First-principles data

Crystal, System, Theory, Remark, Ni 2p3/2 chemical shift referenced to the substrate's own Ni 2p3/2 line [eV], "Ni 2p3/2 XPS shift due to initial-state effects, measured from the substrate's own peak [eV]", Final-state contribution to the Ni 2p3/2 core-level shift relative to the substrate peak [eV]
"clean (010)-oriented NiSi surface (Pnma convention, b shorter than a and c)", "surface Ni atom (bonded to 4 Si, and to C of the adsorbate; level with the adsorbate-free surface's top heavy atom) beside reacted EtCOOH (split into C3H5O (on Ni and Si) and OH (on Si)), coverage 0.89 per nm²", r2SCAN ΔSCF on r2SCAN+rVV10 geometries, "its lab check passed, but had no case like this; the thin slab distorts; the surface is metastable, as it has a lower form; other products may be lower", -0.75, -0.75, 0.00